First-principles data

crystal, space group, system, experiment, functional, result
wurtzite InAs, P6_3mc, -, -, r²SCAN, softest optical mode frequency at q = 0 (negative if unstable) 42.02 cm-1
hexagonal PdCu2Sn2, P-6m2, -, -, GGA-PBEsol, "second-order elastic constant C33 229.6 GPa; second-order elastic constant C44 28.93 GPa; direction-averaged ω_p 5.760 eV; bare in-plane plasma frequency ω_p,ab 6.110 eV; Drude plasma energy ħω_p along the c axis 4.986 eV; directionally averaged resistivity–mean free path product 13.72 10⁻¹⁶ Ω m²"
orthorhombic Mg2CdSe3, Cmc2_1, -, -, DD-r2SCANH, calculated bandgap energy 3.7 eV
tetragonal BaCa4Cd, P4/mmm, -, -, LDA, D(E) averaged from about 0.4 eV below to about 0.4 eV above E_F 1.225 states/eV per atom
SrO4, C2/c, -, -, vdW-DF2, D(E) averaged from about 0.4 eV below to about 0.4 eV above E_F 1.075 states/eV per atom
monoclinic ZnPSeS2, C2/m, -, -, PET-OMAD-S+D3(BJ) (machine-learned potential), compression modulus 43 GPa
orthorhombic GeS2, Fdd2, -, GeS2 (phase not stated): band gap = 3.4 eV, GAM, calculated bandgap energy 2.6 eV
rhombohedral NaPt2S3, R-3m, on the lattice of NaPt2Se3, -, HSE, softest optical mode frequency at q = 0 (negative if unstable) 12.86 cm-1
CsCl-type RuSi, -, -, -, r²SCAN, compression modulus 283 GPa
trigonal In3PSb2, P3m1, -, -, rMS-RPBEl, heat of formation -0.1 eV per atom
tetragonal RuPt, P4/mmm, -, -, GGA-PBEsol, compression modulus 320 GPa
tetragonal Cs2CaCl2I2, I4/mmm, +3% uniaxial strain along [100], -, GGA-PBEsol, "strain-induced change in total energy 3.407 meV/atom; σ (uniaxial, tension positive) 0.890 GPa"